| Compound | Method | Remark | k_ex per path, adatom ↔ surface atom (T = 400 °C) [s⁻¹] |
|---|---|---|---|
| isolated Ti_ad on Cu(110) (biaxial tension, ε = 1.5%) | transition-state theory on PBEsol with r2SCAN+rVV10's prefactor | not checked against measurements; the adatom is metastable, as it's lower once it enters or rearranges the surface; the prefactor is assumed, and may be tenfold off; only a scale, as the barrier is under 3 kT | 1.3e+11 |